Computed values

With DFT-r2SCAN, we obtain for BeLi2GeSe4 in I-4 a shear modulus of 21 GPa and a Young's modulus of 55 GPa.

Calculations on Mo3Ni2O8 in P6_3mc with DFT-HSE06 yield a theoretical least direct gap of 2.86 eV and a density of 6.30 g/cm³.

As measured, the (111) surface of C (Fd-3m) has a surface energy of 5.5 J/m² (diamond, (111) face, cleavage plane). Calculations on a (111)-oriented surface of cubic diamond (carbon) with r²SCAN+rVV10 yield a surface energy of 6.54 J/m².

With DFT-r2SCAN, we obtain for SnCdNa2 in P6_3/mmc a theoretical band gap of 0.00 eV.

Calculations on cesium ruthenate (Cs2RuO4) in Pnma with DFT-r2SCAN yield a shear modulus of 10 GPa and a Young's modulus of 26 GPa.

Calculations on Mo2ScO6 in P2_1/c with DFT-r2SCAN yield a bulk modulus of 225 GPa.

Calculations on BaSiTe3 in P-1 with r²SCAN+rVV10 yield a bulk modulus of 19 GPa.

Calculations on Mn4YCaGe4 in P4/mmm with DFT-r2SCAN yield a net moment of 0.00 μB per atom.

With DFT-r2SCAN, we obtain for Ba4RbSb3O in I4/mcm a bulk modulus of 26 GPa.

Calculations on strontium thioaluminate (SrAl2S4) in Fddd with diffusion Monte Carlo on cohesion (with LDA's fixed nodes) yield a cohesive energy by diffusion Monte Carlo of 4.683 eV per atom.

With DFT-r2SCAN, we obtain for Fe2Zn2OTe3 in P-4m2 a density of 5.81 g/cm³, an energy above competing phases of 330 meV/atom and a cohesive energy of 3.09 eV/atom.

With DFT-PBEsol, we obtain for AuY2S in Cmcm a volume of 22.0 Å³ per atom.

With DFT-r2SCAN, we obtain for MnFeCo2 in Fm-3m an energy of formation of -0.20 eV per atom.

Calculations on ZnPtY2 in P2_1/m with DFT-r2SCAN yield a shear modulus of 24 GPa and a Young's modulus of 65 GPa.

With r²SCAN+rVV10, we obtain for Bi2Sr2Te5 in P-3m1 a density of 6.32 g/cm³, an energy above competing phases of 36 meV/atom and a cohesive energy of 3.41 eV/atom.

Calculations on a (10-12)-oriented surface of Ge3Te2Se in P-3m1 with r²SCAN+rVV10 yield an ionization potential of 4.39 eV.